{"formula": "fluorinated (110) face of rutile-phase SnO2 carrying 9.3 fluorine atoms per square nanometer", "case": "top Sn atom (originally bonded to 5 O and 1 F) carrying 2 NH2 (the surface has 2 F fewer), A = 1.29 nm² per surface cell", "xc": "r²SCAN+rVV10", "remark": "a state may be metastable; sensitive to the slab's thickness", "Bader charge of the Sn atom [e]": 2.45, "total Bader charge of the ligands [e]": -0.93, "outward displacement of the Sn atom [Å]": 0.04, "length of the Sn atom's shortest bond to the surface [Å]": 1.99, "number of the Sn atom's remaining bonds to the surface": 4}